Simulation summary

Compound & Space group & System & Functional & Result \\
\hline
AuAgBr₅ & #12 & - & EV93 & DOS within ~0.2 eV of EF 0.311 states/eV per atom \\
LaCuGa₃ & #107 & - & r²SCAN & DOS within ~0.2 eV of EF 0.298 states/eV per atom \\
TiNb3C4 & Pmm2 & on the lattice of TiNb3B4 & HSE & DOS within ~0.2 eV of EF 0.358 states/eV per atom \\
Pt₂Ni₃Pb₄ & #156 & at a pressure of 6 GPa & HSEsol & DOS within ~0.2 eV of EF 0.341 states/eV per atom \\
Pd₂Si & #189 & biaxial ε∥ = +2%, (101̄0) plane & r²SCAN & DOS within ~0.2 eV of EF 0.211 states/eV per atom; energy difference ΔE with respect to the unstrained lattice 4.434 meV per atom; avg. in-plane stress (+ = tension) 2.448 GPa \\
Zr4IrPdP2 & Pm & - & GGA-PBEsol & DOS within ~0.2 eV of EF 0.626 states/eV per atom \\
Ti₃Cu₅ & #65 & in the unit cell of Ti₃Co₅ & GGA-PBEsol & DOS within ~0.2 eV of EF 0.969 states/eV per atom \\
A15 Nb₃Au & - & biaxial ε∥ = -3.6%, (001) plane & GGA-PBEsol & DOS within ~0.2 eV of EF 1.321 states/eV per atom; energy difference ΔE with respect to the unstrained lattice 63.46 meV per atom; avg. in-plane stress (+ = tension) -17.43 GPa \\